## rhodium aluminide (space group Pm-3m)
r2SCAN meta-GGA results
mean Bader charge of Rh: -2.15 e
mean Bader charge of Al: 2.15 e